First-principles data

Compound & Symmetry & Case & Functional & Result \\
\hline
Ga$_4$InAlP$_4$As$_2$ & Cm & +1% biaxial strain in the (100) plane & PBE+D4 & electron band mass 0.09 m_e \\
VNb$_2$HfC$_4$ & R3m & -0.5% biaxial strain in the (0001) plane & GGA-PBE & cell length a 3.135 angstrom; lattice parameter c 30.81 angstrom; D$_{calc}$ 8.800 g cm⁻³; mean nearest-neighbour distance 2.201 angstrom; shortest center-to-vertex distance in the Nb coordination polyhedron 2.222 angstrom; first-shell Nb bond distance (max.) 2.237 angstrom \\
Pb$_2$K$_2$PSb & P3m1 & - & GGA-PBE & Debye temperature (elastic) 148.7 K \\
BiKO$_2$ & R$\bar{3}$m & - & mBJ & direction-averaged hole mass m$_h$ (harmonic mean) 2.610 m_e \\